Simulation summary

Q: What does rev-vdW-DF2 give for a vertical heterostructure of bottom MoSe2 (AbA), middle WSe2 (CaC) and top WSe2 (AcA) monolayers (stacking listed bottom to top, anions in uppercase, layers strained to a common in-plane lattice constant) (remark: not checked against measurements)?
A: The out-of-plane distance between the interfacial atomic planes of layers 1 and 2 from the bottom is 3.165 Å and the out-of-plane distance between the interfacial atomic planes of layers 2 and 3 from the bottom is 3.175 Å.

Task: estimate the HSE06 on r²SCAN+rVV10 geometries result for tetragonal (P42/nmc) ZrO2 with Li on 6.25% of the cation sites and compensating vacancies on 4.69% of the O sites (stress-free, one quasi-random Zr30Li2O61 cell) (remark: the same calculation in r2SCAN+rVV10 missed its lab check).
Answer: ΔE relative to the monoclinic phase 23.7 meV per formula unit

Q: What does r2SCAN meta-GGA give for an In atom (bonded to 5 O; to 6 O without the defect; 2.33 Å from the defect) at an O vacancy holding two H (charge +2; as one H on metal and a hydroxyl; the missing O was bonded to 2 In and 1 Ga; nearest metals Ga at 1.7 Å, In at 2.0 Å, In at 2.3 Å, In at 3.6 Å and Zn at 4.6 Å) in a-InGaZnO4 (low density, 4.75 g/cc) (remark: such values missed their lab check, which had only other elements; a learned potential made the glass)?
A: The ¹¹⁵In nuclear quadrupole coupling constant (C_Q) is 267 MHz and the quadrupolar asymmetry parameter ηQ is 0.74.

Q: What does optB88-vdW//rev-vdW-DF2 give for adsorbed Al(N(CH3)3) fragment on the mixed Al–Ir-terminated (110) facet of IrAl (remark: the same calculation in rev-vdW-DF2 missed its lab check)?
A: The formation energy ΔEf with respect to solid aluminum and gaseous CH4, NH3 and H2 is 0.09 eV.